Computed values

In3SiCP2N [Pm] by MACE-MPA-0 (machine-learned potential) (remark: without LO-TO splitting) → highest Γ-point phonon frequency 459 1/cm